1. interstitial C atom close to the interface between SiO₂ and 4H-SiC(11̄00), in a-SiO₂ 0.6 Å from interface 2, nearest neighbours 1 C + 1 O when q = +2, 1 C + 2 Si when q = -2: TASK (remark: one site in one model; the same calculation in HSE06 missed its lab check) transition level above valence band of 4H-SiC (+2/+1) 0.19 eV, transition level above valence band of 4H-SiC (+1/0) 1.45 eV, transition level above valence band of 4H-SiC (0/-1) 2.61 eV
2. 4H-SiC (P63mc), Ru on Si's site, 4H polytype, charge +1, spin 1/2, on the hexagonal site of Si, about C1 symmetry, nucleus: Si with 4 C at 1.87 to 1.92 Å, 3.1 Å from the atom with the most spin: DFT-HSE06 (remark: sensitive to the k-mesh) net spin on the atom (in its Voronoi cell) 0.018 electrons, net s spin on the atom (in its PAW sphere) 0.004 electrons, net p spin on the atom (in its PAW sphere) 0.011 electrons, net d spin on the atom (in its PAW sphere) 0.002 electrons
3. iridium (Ir) (Fm3̄m), bromine atoms randomly occupying iridium lattice sites, 5.8 defects per 100 lattice sites, static lattice, directionally averaged: LDA + Kubo-Greenwood on PBEsol geometries residual resistivity 28.1 μΩ cm, residual resistivity per defect concentration 4.9 μΩ cm per % of sites
4. Al(CH3)ClI adsorbed on Al/Cu-terminated θ-CuAl2(101): optB88-vdW//rev-vdW-DF2 (remark: the same calculation in rev-vdW-DF2 missed its lab check) adsorption energy (negative if bound) -1.60 eV, formation energy (against Al(s), CH4(g), HCl(g), HI(g) and H2(g)) -3.24 eV
5. F_O in a-InGaZnO₄, charge +1, F as fluoride, bonded to Ga (2.08 Å), Ga (2.20 Å), In (2.22 Å): DFT-r2SCAN (remark: a learned potential made the glass) highest harmonic wavenumber of the defect's atoms, with the host held 356 cm-1, Bader charge of that F -0.80 e
6. stibnite (antimony sulfide), Moᵢ defect: r2SCAN+rVV10 (remark: this charge state isn't settled) distance from the Mo atom to its nearest neighbour, S (charge -4) 2.41 Å
7. ordered Hf₀.₅Zr₀.₅O₂ (Pc), Y_Hf-Sr_Hf complex, polar orthorhombic phase, Hf and Zr in alternate (001) planes, charge 0, spin 1/2, about C1 symmetry, nucleus: Zr with 7 O at 2.08 to 2.30 Å, 2.11 Å from the atom with the most spin: r2SCAN on HSE06 geometries (remark: a lower, rearranged state exists; the isotropic part is numerically unsure by about 3 MHz; the isotropic part lacks core polarization; in a test radical the isotropic part was over 25% off the all-electron value) isotropic ⁹¹Zr hyperfine coupling a 10.8 MHz
8. amorphous mixed oxide of indium, gallium and zinc in the atomic proportions 3:2:1, Zn atom (bonded to 5 O; 3.50 Å from the defect) at interstitial H (charge -1; as H on metal; nearest metals Ga at 1.7 Å, Zn at 1.7 Å, Ga at 2.4 Å, In at 2.9 Å and In at 2.9 Å): DFT-r2SCAN (remark: not checked against measurements; a learned potential made the glass; usually not the lowest form at this charge; without the cell's charged background, about 0.2 eV higher per unit of positive charge; with the core hole its sign may differ) initial-state Zn 1s binding-energy shift (relative to its element's mean in the defect-free film) 0.03 eV, initial-state Zn 1s binding-energy shift (relative to the same atom without the defect) 0.08 eV
9. zinc-blende Si₀.₅Ge₀.₅, Ag_Si defect, an ordered alloy, charge 0, spin 1/2, about Cs symmetry, nucleus: Si with 4 Ge at 2.38 to 2.40 Å, 4.67 Å from the atom with the most spin, mean of 2 alike: DD-PBE0 on HSE06 geometries (remark: not the lowest state that a search found; not HSE06's ground state; may be spin-contaminated; sensitive to the k-mesh; rough, as it's sensitive to the k-mesh; the isotropic part lacks core polarization) isotropic ²⁹Si hyperfine coupling a -10.1 MHz, axial ²⁹Si hyperfine coupling b (A∥ = a + 2b) -3.51 MHz
10. gaseous YEt2(OH), name: diethyl(hydroxo)yttrium: ωB97M-V//ωB97X-D3(BJ) (remark: not checked against measurements) vertical ionization energy 7.86 eV, adiabatic ionization energy (the cation is rearranged) 7.05 eV, adiabatic electron affinity (the anion is rearranged) 0.31 eV, anion vertical detachment energy (the anion is rearranged) 0.65 eV
11. O interstitial near the amorphous HfO₂/amorphous SiO₂ interface, in a-HfO₂ 1.0 Å from interface 2, nearest neighbours 2 Hf + 1 O when q = +2, 2 Hf + 1 Si when q = -2: DFT-r2SCAN (remark: one site in one model; a metastable level in HSE06; the glass itself may hold the carrier; the same calculation in HSE06 missed its lab check) transition level above valence band of amorphous HfO2 (+2/+1) 0.64 eV
12. wurtzite gallium nitride (P6₃mc), Feᵢ defect, defects with charge +2 and 4 unpaired electrons, no phonon scattering by free carriers, mean over crystal directions: r2SCAN + T-matrix and Boltzmann transport (remark: this method missed its lab check on dopants that give free carriers; the defect's scattering is probably a little low; leaves out scattering by the defect's spin or reorientation) threshold defect concentration (lowering the lattice thermal conductivity at 300 K by 10%) 3.4e+18 cm⁻³, threshold defect concentration (lowering the lattice thermal conductivity at 300 K by 50%) 4.8e+19 cm⁻³
13. clean monoclinic HfO₂(1̄11) surface, Cl atom (in ClOS; bonded to S, and to Hf of the surface) of reacted SOCl2 (split into ClOS (on Hf and O) and Cl (on Hf)), adsorption density 0.76 nm⁻²: PBEsol ΔSCF on r2SCAN+rVV10 geometries (remark: not checked against measurements; other products may be lower) core-level Cl 2p3/2 binding-energy shift (relative to Cl bonded to S in gaseous SOCl2) -2.29 eV
14. Cl transfer from adsorbed SiCl₃N(C(CH₃)(NCH(CH₃)₂))(CH(CH₃)₂) to the Co/Si-terminated CoSi₂(110) surface (forming SiCl₂N(C(CH₃)(NCH(CH₃)₂))(CH(CH₃)₂)* and Cl*): RPBE//rev-vdW-DF2 (remark: a lower, chelated state may have been missed; the reactant is unbound in this method, so this means little) activation barrier from the adsorbed reactant 1.01 eV
15. Cl replacing Co at the coincident-site interface formed by Si-terminated CoSi₂(111) and Si-terminated 3C-SiC(111), solute at the most open of the Co sites, 1.10 nm² of interface per solute, matching 9:13 surface unit cells, rotated 13.9°, SiC at 1.5% and 1.5% strain: DFT-r2SCAN (remark: not checked against measurements; an idealized interface, with no sites tried inside the SiC; a lower, rearranged form isn't counted; the solute relaxes over 1 Å off that site) segregation energy from a substitutional site in bulk CoSi2 (negative if bound) -0.16 eV
16. perfect crystal of fluorite NiSi2, minimal cell that admits no slip, under tension along the (111) plane normal at 0 K, no transverse strain or shear, positive stress means tension: DFT-r2SCAN normal stress (at 48% strain) 28.1 GPa